Calculated properties

An O atom (neighbours Ga at 1.88 Å (which has 4 O), Zn at 1.96 Å (4 O), Zn at 2.09 Å (4 O), Zn at 2.18 Å (4 O); 2.66 Å from the defect) at an O vacancy (charge +2; the missing O was bonded to 1 Ga and 2 Zn; nearest metals Zn at 2.3 Å, Zn at 2.6 Å, Zn at 2.7 Å, Zn at 2.7 Å and Ga at 3.1 Å) in Ga-Zn-O in the amorphous phase (Ga:Zn at. ratio 1:5) (1 eV broadening, energy scale calibrated to ZnO's measured peak) was studied in r2SCAN with a full core hole (remark: not checked against measurements; a learned potential made the glass; includes a lasting rearrangement of the glass), where its oxygen K-edge photoabsorption cross section at peak 1 of 3 equals 1.06 Mb, its O K-edge XAS peak cross-section (peak 2 of 3) equals 0.88 Mb and its photoabsorption cross-section σ at the 3rd of 3 O K-edge peaks equals 0.57 Mb.
Within optB88-vdW//rev-vdW-DF2, H transfer from adsorbed CH₃CH₂CH₂ to the Si/Ti-terminated C54-TiSi₂(131) surface (unit cell with a < b < c) to give CH₃CHCH₂* and H* (remark: the same calculation in rev-vdW-DF2 missed its lab check) is found to have a forward activation barrier from the adsorbed reactant of 0.65 eV.
A pair made of substitutional Sr on the Hf site and substitutional W on the Hf site in monoclinic HfO₂ (charge -2, spin 1, about C1 symmetry, nucleus: Hf with 7 O at 2.04 to 2.24 Å, 3.53 Å from the atom with the most spin) was studied in PBEsol on HSE06 geometries, where its spin density integrated over the atom's Voronoi cell equals 0.006 electrons.
A pair made of substitutional O on the C site and substitutional Ti on the Si site in 4H-SiC (P6₃mc, no. 186) (4H polytype, charge -1, spin 1/2, on the hexagonal site of C and the quasi-cubic site of Si, about Cs symmetry, nucleus: O with 2 Si at 1.68 Å and 1 Ti at 2.04 Å, part of the defect, 2.04 Å from the atom with the most spin) was studied in hybrid DFT (HSE06) (remark: the sign means little, as η is near 1), where its quadrupolar coupling constant χ of oxygen-17 equals 6.26 MHz and its quadrupolar asymmetry parameter η_Q equals 0.96.
Within r2SCAN+rVV10, the band of the antisymmetric deformation of CH3 bonded to C (mixed with the scissor of CH2 bonded to C and Ru; C-C stretch of C bonded to three C and Ru; 6 modes per cell) at the reacting site after the step Ru(dmbd)(CO)3 → Ru(dmbd)(CO)2* + CO (dmbd = 2,3-dimethylbutadiene) on hydroxylated α-Al2O3(0001), with 15.3 bridging OH per nm² (1.4 nm² cell) (remark: the product may have lower forms) is found to have a share of the assigned vibration in the band of 57 %.
Within DD-r2SCAN, substitutional Mn on the Al site in aluminum nitride AlN (net spin 4 μB at charge 0 and 5 μB at charge -1) (remark: from an extrapolated curve; such barriers missed their lab check, and real ones can be far lower) is found to have a classical hole trapping barrier from configuration-coordinate potential energy curves, defect charge -1 before capture of 1.23 eV.
Within rev-vdW-DF2//r2SCAN+rVV10, the reaction O(surface) + 1/2 S2(g) → S(surface) + 1/2 O2(g) on rearranged form of bare monoclinic ZrO2(001), after replacing 2.8 O per nm² by S (1.07 nm² cell) (remark: not checked against measurements) is found to have a mean differential reaction energy over the range from zero to this coverage of 1.46 eV.
Within harmonic transition-state theory on r2SCAN+rVV10//rev-vdW-DF2, the reaction Si3H8* → SiH3SiH2* + SiH3* on Ni/Si-terminated NiSi(111) precovered with 8.6 CO per nm² (1.16 nm² cell) (remark: the same calculation in rev-vdW-DF2 missed its lab check on clean surfaces' barriers; the surface itself rearranges; the layer rearranges into a higher form than its reference, and a lower one may exist; the barrier may be too high, as the path starts above the reactants' lowest state) is found to have a log10 of the reverse rate constant in s⁻¹ at 300 °C, per site at unit coverages of -15.6.
An O atom (bonded to 1 In, 1 Ga and 1 Zn at 1.78 to 2.09 Å) in amorphous In-Ga-Zn oxide (In:Ga:Zn = 1:4:1) (defect-free, quenched sample 5) was studied in LAK on r2SCAN geometries (remark: such values missed their lab check; a learned potential made the glass), where its electric quadrupole coupling constant C_Q of the O-17 nucleus equals -4.25 MHz.
gaseous GaEt2 (name: diethylgallium) was studied in G0W0@ωB97X-D3(BJ)//ωB97X-D3(BJ) (remark: not checked against measurements), where its vertical ionization energy from occupied level 7 (counted from the HOMO, degenerate levels as one) equals 13.2 eV, its vertical ionization energy from occupied level 8 (counted from the HOMO, degenerate levels as one) equals 14.5 eV, its vertical ionization energy from occupied level 9 (counted from the HOMO, degenerate levels as one) equals 14.9 eV, its vertical ionization energy from occupied level 10 (counted from the HOMO, degenerate levels as one) equals 15.1 eV, its vertical ionization energy from occupied level 11 (counted from the HOMO, degenerate levels as one) equals 19.8 eV and its vertical ionization energy from occupied level 12 (counted from the HOMO, degenerate levels as one) equals 20.1 eV.
A Zn atom (bonded to 4 O; 3.11 Å from the defect) at interstitial H (charge +1; as a hydroxyl; nearest metals In at 2.6 Å, In at 2.7 Å, In at 2.7 Å, Ga at 2.8 Å and In at 3.0 Å) in a-InGaZnO (In:Ga:Zn = 3:2:1) was studied in HSE06 on r2SCAN geometries (remark: such values missed their lab check; a learned potential made the glass), where its ⁶⁷Zn quadrupolar coupling constant C_Q equals 18.1 MHz.
V_O near the a-HfO₂/a-In₂O₃ interface (0.6 Å into the amorphous In2O3 from interface 1, at a site bonded to 1 Hf + 2 In, Fermi level at the VBM of amorphous In2O3, against O2 molecules) was studied in DFT (r2SCAN) (remark: one site in one model; a lower state of another sort isn't counted; a lower structure may be missing; not checked against measurements), where its formation energy for a defect charge of +2 equals 0.03 eV.
The reaction SiHCl2* → SiCl2* + H* (decomposition of an adsorbed fragment; the group's H moves to a surface Ge atom that is bonded to its site, and its Si atom bonds to a surface Ge atom that is bonded to its site) at neighbouring atoms of two dimers in one row (Ge-SiHCl2 and Ge-H) on otherwise clean Ge(001)-2×1 (2.56 nm² cell) was studied in HSE06-D3(BJ)//r2SCAN+rVV10 (remark: not checked against measurements; the reference surface relaxed to a lower form), where its reaction energy ΔE equals 0.13 eV and its reaction energy for forming the product at the most favorable site found equals -0.18 eV.
Within r2SCAN+rVV10, layered hexagonal (held flat) AlN with Be on 12.5% of the cation sites and Hf on 12.5% of the cation sites (stress-free, one quasi-random Al36Be6Hf6N48 cell) (remark: not checked against measurements) is found to have a unit-cell parameter a of 3.305 angstrom and a c-axis lattice constant of 4.270 angstrom.
Within r2SCAN+rVV10, Re(0001) with adsorbed OH and no other surface species or termination layer (coverage 0.95 per nm², intact) (remark: this method missed its lab check) is found to have an adsorption energy E_ads (negative = exothermic) of -3.92 eV.
Within DFT-PBEsol, the band of the Hf-O stretch of O bonded to Hf and two Zn (mixed with the symmetric Zn-O stretch of O bonded to Hf and two Zn; one mode per cell) at the reacting site before the step O-HfCl3* + H2O → O-HfCl2(OH)* + HCl (earlier: HfCl4 binds at O-H and loses Cl as HCl) on InGaZnO₄ (amorphous, surface OH: 6.9 nm⁻²) (1.2 nm² cell) (remark: such values missed their lab check in r2SCAN+rVV10; one small patch, and a learned potential made the glass; other bonds also changed, which the equation doesn't show) is found to have a harmonic frequency of 689 cm-1.
Within DFT (LDA), Sr₄Ti₃O₁₀:Ba (Ruddlesden-Popper structure, 1 Ba in place of Sr per 2 f.u.) (stress-free, space group Amm2, the ideal Ruddlesden-Popper cell's axes a ≤ b) (remark: the same calculation in PBEsol on the r2SCAN+rVV10 structure missed its lab check) is found to have an optical relative permittivity parallel to a of 5.81, a high-frequency relative permittivity ε_∞ in the b direction of 5.81 and an optical-frequency dielectric constant for E ∥ c of 5.56.
Within rev-vdW-DF2, the band of the antisymmetric C-H stretch of CH3 bonded to N (the lower in wavenumber of 2 such; 5 modes per cell) at the reacting site after the step Zr-O-H* + Hf(NMe2)4 → Zr-O-Hf(NMe2)3* + HNMe2 (earlier: ZrCl4 binds at O-H and loses Cl as HCl, then H2O replaces the grafted group's Cl with OH, releasing HCl (three times)) on α-cristobalite SiO2(101) with 4.9 single silanols per nm² (1.6 nm² cell) (remark: not checked against measurements; the product may have lower forms) is found to have an infrared intensity per cell for polarization perpendicular to the surface of 57 km/mol.
An O atom (bonded to 2 In and 1 Zn at 1.97 to 2.13 Å) in amorphous In-Ga-Zn oxide (In:Ga:Zn = 4:1:1) (defect-free, quenched sample 7) was studied in r2SCAN with semicore states (remark: such values missed their lab check; a learned potential made the glass), where its electric quadrupole coupling constant C_Q of the O-17 nucleus equals 5.34 MHz.
Within r2SCAN with a full core hole, the mean spectrum of 64 random O atoms in amorphous In-Ga oxide (In:Ga = 1:2) (defect-free, 1 eV broadening, energy scale calibrated to ZnO's measured peak) (remark: such values missed their lab check; a learned potential made the glass) is found to have a photon energy at which the O K-edge absorption cross section first reaches 0.25 Mb of 532.23 eV, a normalized first moment of the O K-edge XAS spectrum over 528–548 eV of 538.68 eV and a X-ray energy at which the O K-edge absorption has its only peak of 534.3 eV.
Within DFT (r2SCAN), the H interstitial in rhombohedral perovskite LaAlO₃ (net spin 1 μB at charge 0 and 0 μB at charge -1) (remark: one charge is never the lowest (negative U); such values missed their lab check) is found to have a ΔE_rel at q = 0, initial geometry q = -1 of 1.28 eV and a ΔE_rel at q = -1, initial geometry q = 0 of 1.98 eV.
An O atom (bonded to 1 In and 2 Ga; 2.91 Å from the defect) at interstitial H (charge +1; as a hydroxyl; nearest metals Ga at 2.4 Å, Ga at 2.5 Å, Ga at 3.2 Å, Ga at 3.2 Å and In at 3.5 Å) in amorphous In-Ga-Zn oxide (In:Ga:Zn = 2:3:1) was studied in DFT (r2SCAN) (remark: such values missed their lab check; a learned potential made the glass; includes a lasting rearrangement of the glass; the sign means little, as η is near 1), where its electric quadrupole coupling constant C_Q of the O-17 nucleus equals 3.22 MHz and its η_Q equals 0.95.
Within DFT (r2SCAN), lattice diffusion of Cl in Ru (remark: this method missed its lab check) is found to have an E_a (diffusion, incl. any defect formation) of 4.01 eV.
Within PBE0-D3(BJ)//ωB97X-D3(BJ), the reactant complex of the gas-phase protolysis TaH2Cp2(OH) + H2O → TaHCp2(OH)2 + H2 (singlet) (remark: not checked against measurements) is found to have a H − H(separated reactants) at 298 K of -42.6 kJ/mol.